Computed values

| Formula | System | Method | Remark | Result |
|---|---|---|---|---|
| otherwise passivated Si(110):H surface | reaction Si(SiH3)4(g) → Si(SiH3)3* + SiH3* (dissociative adsorption) at two bonded surface atoms (bare Si and bare Si), lateral cell size 1.25 nm² | HSE06-D3(BJ)//r2SCAN+rVV10 | its k-points omit Γ, so the gap may be too wide | computed gap of the thin slab with its surface states (before the step) 1.40 eV; highest occupied level of the slab (before the step, relative to vacuum) -5.37 eV; lowest unoccupied level of the slab (before the step, relative to vacuum) -3.97 eV; computed gap of the thin slab with its surface states (at the transition state) 1.80 eV; computed gap of the thin slab with its surface states (with the products adsorbed) 2.48 eV |
| α-cristobalite SiO$_2$(101) surface with a coverage of 4.9 F/nm² | etch step (*O)3SiF + ClF3(g) → (*O)2SiF2 + *OClF2 (ClF3 breaking the Si-O back bond), 1.63 nm² slab model | HSE06-D3(BJ)//r2SCAN+rVV10 | - | computed gap of the thin slab with its surface states (with the products adsorbed) 4.96 eV |
| amorphous Si$_3$N$_4$ surface with 4.3 F/nm² and 4.3 NH/nm² | etch step H(g) → H (on the site's neighbour N), with none of the surface's bonds parted (the first reaction of H• near the Si-N back bond (to *NH) of (*N)2(*NH)SiF), near the site: one N that starts bonded to H at 1.01, Si at 1.69 and Si at 1.71 Å, 1.16 nm² cell | HSE06-D3(BJ)//r2SCAN+rVV10 | one patch of a glass that a learned potential made; one site of one small amorphous model; the surface is metastable, as it has a lower form | computed gap of the thin slab with its surface states (before the step) 4.96 eV; highest occupied level of the slab (before the step, relative to vacuum) -6.93 eV; lowest unoccupied level of the slab (before the step, relative to vacuum) -1.96 eV; computed gap of the thin slab with its surface states (at the transition state) 1.40 eV |
| hydroxylated α-Al2O3(0001), with 15.3 bridging OH per nm² | reaction O-H* + O-Zr(NEtMe)3* → (O)2Zr(NEtMe)2* + HNEtMe (later ligand exchange; following O-H* + Zr(NEtMe)4 → O-Zr(NEtMe)3* + HNEtMe; the grafted Zr is bonded to one O and two OH of the surface), 1.37 nm² cell | HSE06-D3(BJ)//r2SCAN+rVV10 | - | computed gap of the thin slab with its surface states (before the step) 4.26 eV; highest occupied level of the slab (before the step, relative to vacuum) -5.14 eV; lowest unoccupied level of the slab (before the step, relative to vacuum) -0.87 eV; computed gap of the thin slab with its surface states (at the transition state) 4.46 eV; computed gap of the thin slab with its surface states (after the step, with any gaseous product gone) 4.20 eV; highest occupied level of the slab (after the step, with any gaseous product gone, relative to vacuum) -5.17 eV |
| AlN(10-10), with one OH on each top Al and one H on each top N | etch step *Al + *NH + HF(g) + HF(g) → *Al-F + *NH-H + HF(g) (HF splitting its H-F bond over Al and NH, with a second HF as the proton's relay), 0.93 nm² cell | HSE06-D3(BJ)//r2SCAN+rVV10 | other bonds change too; the saddle covers only a later part of the step; the surface is metastable, as it has a lower form | computed gap of the thin slab with its surface states (at the transition state) 5.83 eV |
| bare monoclinic HfO2(-111) | reaction GaMe3 → GaMe2* + Me* (dissociative adsorption), 1.31 nm² cell | HSE06-D3(BJ)//r2SCAN+rVV10 | the saddle may be that of another motion | computed gap of the thin slab with its surface states (at the transition state) 4.46 eV |
| bare GaN(10-10) | etch step SOCl2(g) → Cl (on 1 Ga) + SOCl (on 1 Ga and 1 N) (SOCl2 breaking its S-Cl bond), 0.99 nm² cell | HSE06-D3(BJ)//r2SCAN+rVV10 | - | computed gap of the thin slab with its surface states (before the step) 2.82 eV; highest occupied level of the slab (before the step, relative to vacuum) -6.30 eV; lowest unoccupied level of the slab (before the step, relative to vacuum) -3.49 eV |
| amorphous Si$_2$N$_2$O surface with 1.7 NH$_2$/nm², 3.4 OH/nm² and 3.4 NH/nm² | etch step (*NH)2(*O)Si(OH) + HCl(g) → (*NH)2SiCl(OH) + *OH (HCl breaking the Si-O back bond), attack on the 1.66 Å bond of the Si with pre-reaction bonds to O (1.62, 1.66 Å) and N (1.70, 1.73 Å), in a cell of 1.18 nm² | HSE06-D3(BJ)//r2SCAN+rVV10 | one patch of a glass that a learned potential made; one site of one small amorphous model; the surface is metastable, as it has a lower form | computed gap of the thin slab with its surface states (before the step) 5.19 eV; highest occupied level of the slab (before the step, relative to vacuum) -6.25 eV; lowest unoccupied level of the slab (before the step, relative to vacuum) -1.06 eV |
| Si$_{0.5}$Ge$_{0.5}$(100)-(2×1):H (one H per dimer atom) | etch step (*Ge)(*GeH)(*Si)SiH + F2(g) → (*Ge)(*GeH)SiHF + *SiF (F2 breaking the Si-Si back bond), initial coordination shell of Si: H at 1.49 Å, Si at 2.36 Å, two Ge at 2.40 and 2.45 Å, rupture of the 2.36 Å bond, supercell area 1.22 nm² | HSE06-D3(BJ)//r2SCAN+rVV10 | its k-points omit Γ, so the gap may be too wide; one random arrangement of the alloy | computed gap of the thin slab with its surface states (before the step) 2.07 eV; highest occupied level of the slab (before the step, relative to vacuum) -5.26 eV; lowest unoccupied level of the slab (before the step, relative to vacuum) -3.19 eV; computed gap of the thin slab with its surface states (after the step, with any gaseous product gone) 2.15 eV; highest occupied level of the slab (after the step, with any gaseous product gone, relative to vacuum) -5.56 eV; lowest unoccupied level of the slab (after the step, with any gaseous product gone, relative to vacuum) -3.41 eV |
| bare (0001) surface of hexagonal La$_2$O$_3$ | etch step *OH + *OH → *O + H2O(g) (H2O forming from OH and a neighbouring OH; once the site has reacted with 2 HCl), 1.20 nm² slab model | r2SCAN+rVV10 | other bonds change too | computed gap of the thin slab with its surface states (at the transition state) 4.23 eV; computed gap of the thin slab with its surface states (after the step, with any gaseous product gone) 4.26 eV |
| bare GaSb(110) slab | etch step SF4(g) → F (on 1 Ga) + SF3 (on 1 Sb) (SF4 breaking its S-F bond), 1.58 nm² slab model | HSE06-D3(BJ)//r2SCAN+rVV10 | its k-points omit Γ, so the gap may be too wide | computed gap of the thin slab with its surface states (before the step) 1.67 eV; highest occupied level of the slab (before the step, relative to vacuum) -5.24 eV; lowest unoccupied level of the slab (before the step, relative to vacuum) -3.57 eV; computed gap of the thin slab with its surface states (with the products adsorbed) 1.56 eV |